Calculated properties

* HfZr2PtAu2Al3 [Amm2], substitutional silver impurity at the gold site, x_Ag = 25%: r²SCAN a 4.111 Å, lattice constant b 11.67 Å, unit-cell edge length c 6.800 Å, average bond length at the dopant site (9 nearest neighbors) 2.810 Å, volume change per atom 0.119 %
* MnNiN2 [I-42d], Mg substituting for Ni, 1 in 8: r²SCAN a 4.310 Å, unit-cell edge length c 8.425 Å, average bond length at the dopant site (4 nearest neighbors) 2.024 Å, volume change per atom 1.552 %
* Co5Pt3Ni6 [P3m1], substitutional aluminum impurity at the nickel site (site 5 of 6), x_Al = 4.17%: r²SCAN a 2.596 Å, unit-cell edge length c 28.84 Å, average bond length at the dopant site (12 nearest neighbors) 2.561 Å, volume change per atom 0.415 %
* BaIn2S2Se2 [Cccm]: r²SCAN a 6.710 Å, lattice constant b 11.28 Å, unit-cell edge length c 11.23 Å
* HfZr3TiN5 [I4mm], substitutional sulfur impurity at the nitrogen site (next to 4 Hf and 2 Zr), substituted fraction x = 1/25: r²SCAN a 3.218 Å, unit-cell edge length c 22.72 Å, average bond length at the dopant site (6 nearest neighbors) 2.463 Å, volume change per atom 2.027 %
* Th3P4 [I-43d], Se substituting for P, 1 in 16: r²SCAN a 8.686 Å, average bond length at the dopant site (9 nearest neighbors) 3.143 Å, volume change per atom 0.399 %
* HfTaV [P3m1]: PBEsol a 4.528 Å, unit-cell edge length c 2.932 Å, density ρ 13.09 g/cm³, mean nearest-neighbour distance 2.738 Å, average distance between V and its 11 nearest neighbours 2.918 Å
* τ-Co23B6, substitutional aluminum impurity at the cobalt site (next to 12 Co), substituted fraction x = 1/23: PBEsol a 10.29 Å, average bond length at the dopant site (12 nearest neighbors) 2.481 Å, volume change per atom 0.575 %